DFT results

formula; functional; remark; activation energy difference relative to bulk diffusion, along the easiest direction [eV]; difference between grain-boundary and bulk activation energies plus segregation energy (lowest-barrier direction) [eV]
Zn diffusion along the Σ13 (320)[001] symmetric tilt grain boundary in fcc Cu; RPBE; "the same calculation in r2SCAN missed its lab check; may depend on the cell's width"; -0.94; -1.10